Calculated properties

TiW5Si4 (space group P4/mmm) by PBEsol+SOC → DOS within ~0.2 eV of EF 0.781 states/eV per atom
Sr2CuZn (space group R3m), +2.4% axial strain in the [11-20] direction by PET-MAD-S 1.6 (machine-learned potential) (remark: without LO-TO splitting) → ω_max(Γ) 166 1/cm
GeSiS2Se2 (space group C2) by SCAN+rVV10 → E_f -0.50 eV atom⁻¹
Sr2ZnO3 (space group Immm) by r2SCAN meta-GGA → E_f -2.48 eV atom⁻¹
Pt2ZnGa2 (space group P-3m1) by HSE06 hybrid DFT → lowest q = 0 optical phonon frequency ν_opt (minus sign if imaginary) 91.45 1/cm
RbNiSbF6 (space group P3) by CHGNet 0.3.0 (machine-learned potential) → bulk modulus K 17 GPa
ZnInF5 (space group C2/c) by MGGAC (remark: doubtful) → hole effective mass (harmonic mean over directions) 2.053 m_0
Cd2Mg2ZnSe5 (space group R3m) by revTPSS (remark: doubtful: it includes the strain energy of another functional's geometry) → E_f -0.86 eV atom⁻¹